Simulation summary

WSTe in Pm, +2% (001) biaxial strain by rev-vdW-DF2 -> volume 22.6 Å^3/atom
Hg4Se3S in P-43m by DFT (PBEsol) -> lowest ω<sub>opt</sub>(Γ) (< 0 if imaginary) 19.58 cm-1